formula; symmetry; system; theory; result
N2 Sr1 Ti1; No. 129; -; PBEsol, with HSE06's band energies; "acoustic-mode share of the resistance to electron transport, to the nearest 5 percent 5 %; electron momentum scattering time 32 fs; best-axis electron mobility from a full-matrix-element calculation 290 cm²/Vs; absolute value of the Seebeck coefficient S at n = 10¹⁸ cm⁻³ (n-type, same model) 410 μV/K; conduction-band density-of-states mass from the HSE06 band structure 0.98 mₑ; acoustic-phonon contribution to the hole resistivity, to the nearest 5% 10 %"
Ag2MoO4; Fd-3m; -; HSE06, with r2SCAN's spin-orbit correction; calculated photodiode band gap 3.57 eV
Be2 Cd1 Se3; No. 9; -; r2SCAN's bands fitted to HSE06's (with spin-orbit coupling); Eg used (HSE06+SOC) 3.23 eV
Ga3 O7 V1; No. 160; temperature: 300; PET-MAD, anharmonic (SCPH), on a structure that the potential relaxed and DFT didn't; "static frequency of the softest supercell mode at 300 K from SCPH with an MLIP 32 1/cm; static-limit frequency of the lowest-lying mode that doubles the unit cell, from SCPH at 300 K with a machine-learned force field 42 1/cm; anharmonicity measure σ including zero-point motion at 300 K from SCPH with a machine-learned potential 0.23; vibrational contribution to the free energy at 300 K by SCPH with a machine-learned force field (MLFF) 46.9 meV atom⁻¹; minimum T with no imaginary phonon modes (SCPH + MLIP) 0.0 K; lattice anharmonicity σ at 300 K (SCPH with a machine-learned force field, zero-point effects omitted) 0.23"